Formula, Space group, experiment, Theory, Isotropic Eliashberg Tc (r2SCAN) [K]
Zr2Cu, "I4/mcm, tetragonal", Zr2Cu (I4/mmm): superconducting temperature 1 K, isotropic Eliashberg theory in r2SCAN, 13.1
La3Mg2Ag3Cd, Amm2, -, isotropic Eliashberg theory in r2SCAN, 2.4
CaTc2Si2, "I4/mmm, tetragonal", -, isotropic Eliashberg theory in r2SCAN, 7.8
ThPb3, Pm-3m, superconducting temperature 5.55 K (AuCu3 type), isotropic Eliashberg theory in r2SCAN, 3.9
LaCd2, "P6/mmm, hexagonal", -, isotropic Eliashberg theory in r2SCAN, 3.8
NbPd, "P4/mmm, tetragonal", "NbPd (CrFe type (tetragonal), P42/mnm): superconducting temperature 2 K", isotropic Eliashberg theory in r2SCAN, 2.1
LiCaPd2H6, Fm-3m, -, isotropic Eliashberg theory in r2SCAN, 1.3
L12 YAl3, Pm-3m, -, isotropic Eliashberg theory in r2SCAN, 0.0